Relaxed structures from a DFT study of Co on Zr's site at the coherent twin boundary through the cations on (111) in ZrN (Fm-3m)

They can include metastable forms and reference structures, such as a clean host or a free molecule. Learned potentials proposed many of the starting structures, and made any amorphous part.

A guest at one site (CoN126Zr125, net moment 2.2 μB), relaxed in r2SCAN:
252
Lattice="9.7285 0 0 -4.8643 8.4252 0 0 0 37.2119" pbc="T T T"
Co 1.621 0.936 1.226
Zr 4.822 0.936 1.28
Zr 8.149 0.936 1.28
Zr 0.021 3.708 1.28
Zr 3.222 3.708 1.28
Zr 6.486 3.745 1.279
Zr -1.642 6.589 1.28
Zr 1.621 6.553 1.251
Zr 4.885 6.589 1.28
N -0.016 1.882 2.604
N 3.259 1.882 2.604
N 6.486 1.859 2.564
N -1.61 4.687 2.564
N 1.621 4.681 2.581
N 4.853 4.687 2.564
N -3.243 7.47 2.604
N 0 7.489 2.581
N 3.242 7.489 2.581
Zr 0.026 0.015 3.86
Zr 3.217 0.015 3.86
Zr 1.621 2.779 3.86
Zr 4.916 2.838 3.927
Zr 8.055 2.838 3.927
Zr 0.001 5.617 3.893
Zr 3.242 5.617 3.893
Zr 6.486 5.557 3.927
Zr 1.621 8.424 3.893
N 1.621 0.936 5.245
N 4.847 0.929 5.24
N 8.124 0.929 5.24
N 0.015 3.733 5.24
N 3.228 3.733 5.24
N -1.623 6.571 5.24
N 1.621 6.553 5.247
N 4.866 6.571 5.24
N 6.486 3.745 5.299
Zr 0.003 1.871 6.56
Zr 3.24 1.871 6.56
Zr 6.486 1.885 6.553
Zr -1.633 4.674 6.553
Zr 1.621 4.69 6.566
Zr 4.875 4.674 6.553
Zr -3.243 7.492 6.56
Zr 0.008 7.485 6.566
Zr 3.235 7.485 6.566
N 0 0 7.833
N 3.243 0 7.833
N 6.486 0.003 7.837
N -1.619 2.807 7.841
N 1.621 2.808 7.833
N 4.862 2.807 7.841
N -3.243 5.619 7.841
N -0.002 5.615 7.837
N 3.245 5.615 7.837
Zr 1.621 0.936 9.24
Zr 4.864 0.936 9.239
Zr 8.108 0.936 9.239
Zr 0.001 3.744 9.239
Zr 3.242 3.744 9.239
Zr 6.486 3.745 9.249
Zr -1.621 6.554 9.239
Zr 1.621 6.553 9.243
Zr 4.864 6.554 9.239
N 6.486 -0.001 10.644
N -1.62 2.807 10.644
N 1.621 2.81 10.643
N 4.863 2.807 10.644
N -3.243 5.619 10.644
N 0 5.617 10.644
N 3.242 5.617 10.644
N -1.62 8.424 10.643
N 4.863 8.424 10.643
Zr 0 1.872 11.924
Zr 3.243 1.872 11.924
Zr 6.486 1.872 11.925
Zr -1.621 4.681 11.925
Zr 1.621 4.681 11.929
Zr 4.864 4.681 11.925
Zr -3.243 7.489 11.924
Zr 0 7.489 11.929
Zr 3.243 7.489 11.929
N 1.621 0.936 13.232
N 4.864 0.938 13.233
N 8.107 0.938 13.233
N -0.001 3.744 13.233
N 3.244 3.744 13.233
N 6.486 3.745 13.232
N -1.623 6.552 13.233
N 1.621 6.553 13.233
N 4.865 6.552 13.233
Zr 0 0 14.585
Zr 3.242 0 14.585
Zr -1.622 2.809 14.586
Zr 1.621 2.808 14.585
Zr 4.864 2.809 14.586
Zr -3.243 5.617 14.586
Zr 0.001 5.617 14.586
Zr 3.242 5.617 14.586
Zr 1.621 8.424 14.586
N 0 1.872 15.908
N 3.243 1.872 15.908
N 6.486 1.872 15.908
N -1.621 4.681 15.908
N 1.621 4.68 15.909
N 4.864 4.681 15.908
N -3.243 7.489 15.908
N 0 7.489 15.909
N 3.243 7.489 15.909
Zr 1.621 0.936 17.221
Zr 4.865 0.937 17.221
Zr 8.106 0.937 17.221
Zr -0.001 3.745 17.221
Zr 3.244 3.745 17.221
Zr 6.486 3.745 17.22
Zr -1.622 6.552 17.221
Zr 1.621 6.553 17.221
Zr 4.864 6.552 17.221
N 0 0 18.549
N 3.243 0 18.549
N 1.621 2.808 18.549
N 6.486 0 18.551
N -1.622 2.809 18.551
N 4.865 2.809 18.551
N -3.243 5.616 18.551
N 0 5.617 18.551
N 3.242 5.617 18.551
Zr 0 1.872 19.88
Zr 3.242 1.872 19.88
Zr 6.486 1.873 19.88
Zr -1.622 4.68 19.88
Zr 1.621 4.68 19.88
Zr 4.865 4.68 19.88
Zr -3.243 7.49 19.88
Zr -0.001 7.49 19.88
Zr 3.244 7.49 19.88
N 1.621 0.936 21.194
N 4.865 0.936 21.193
N 8.107 0.936 21.193
N 0 3.745 21.193
N 3.243 3.745 21.193
N 6.486 3.745 21.194
N -1.621 6.553 21.193
N 1.621 6.553 21.194
N 4.864 6.553 21.193
Zr 0 0 22.516
Zr 3.243 0 22.516
Zr 6.486 0.001 22.516
Zr -1.621 2.808 22.515
Zr 1.621 2.809 22.516
Zr 4.864 2.808 22.515
Zr -3.243 5.617 22.515
Zr -0.001 5.616 22.516
Zr 3.244 5.616 22.516
N 0 1.872 23.867
N 3.243 1.872 23.867
N 6.486 1.873 23.868
N -1.622 4.68 23.868
N 1.621 4.681 23.868
N 4.865 4.68 23.868
N -3.243 7.489 23.867
N 0 7.489 23.868
N 3.243 7.489 23.868
Zr 1.621 0.936 25.175
Zr 4.864 0.937 25.176
Zr 8.107 0.937 25.176
Zr 0 3.744 25.176
Zr 3.243 3.744 25.176
Zr 6.486 3.745 25.176
Zr -1.622 6.553 25.176
Zr 1.621 6.553 25.174
Zr 4.865 6.553 25.176
N 0 0 26.459
N 3.243 0 26.459
N -1.621 2.808 26.457
N 1.621 2.808 26.459
N 4.864 2.808 26.457
N -3.243 5.618 26.457
N 0.001 5.618 26.458
N 3.241 5.618 26.458
N 1.621 8.424 26.458
Zr 0 1.872 27.861
Zr 3.243 1.872 27.861
Zr 6.486 1.872 27.861
Zr -1.621 4.681 27.861
Zr 1.621 4.68 27.861
Zr 4.864 4.681 27.861
Zr -3.243 7.489 27.861
Zr 0 7.489 27.861
Zr 3.243 7.489 27.861
N 3.244 -0.001 29.265
N 6.486 0.002 29.265
N 9.727 -0.001 29.265
N -1.623 2.809 29.26
N 1.621 2.81 29.265
N 4.866 2.809 29.26
N -3.243 5.615 29.26
N -0.002 5.616 29.265
N 3.245 5.616 29.265
Zr 1.621 0.936 30.544
Zr 4.863 0.942 30.541
Zr 8.108 0.942 30.541
Zr -0.004 3.74 30.541
Zr 3.247 3.74 30.541
Zr -1.627 6.551 30.541
Zr 1.621 6.553 30.526
Zr 4.87 6.551 30.541
Zr 6.486 3.745 30.553
N 6.486 1.865 31.848
N -1.615 4.685 31.848
N 1.621 4.684 31.848
N 4.858 4.685 31.848
N 0.003 7.487 31.848
N 3.24 7.487 31.848
N 0 1.872 31.856
N 3.242 1.872 31.856
N -3.243 7.489 31.856
Zr 0.004 0.002 33.21
Zr 3.239 0.002 33.21
Zr 6.486 0.005 33.208
Zr 1.621 2.804 33.21
Zr 4.869 2.811 33.203
Zr 8.103 2.811 33.203
Zr -0.005 5.614 33.208
Zr 3.247 5.614 33.208
Zr 6.486 5.611 33.203
N 1.621 0.936 34.536
N 4.85 0.94 34.534
N 8.122 0.94 34.534
N 0.004 3.73 34.534
N 3.239 3.73 34.534
N 6.486 3.745 34.535
N -1.632 6.564 34.534
N 1.621 6.553 34.485
N 4.875 6.564 34.534
Zr 6.486 1.865 35.837
Zr -1.615 4.684 35.837
Zr 1.621 4.716 35.801
Zr 4.858 4.684 35.837
Zr 0.031 7.471 35.801
Zr 3.212 7.471 35.801
Zr 0.018 1.862 35.869
Zr 3.225 1.862 35.869
Zr -3.243 7.51 35.869
N 1.621 2.837 37.14
N -1.596 8.411 37.14
N 4.839 8.411 37.14
N 6.486 0.009 37.169
N -1.62 2.808 37.164
N 4.863 2.808 37.164
N -3.243 5.618 37.164
N -0.008 5.612 37.169
N 3.251 5.612 37.169
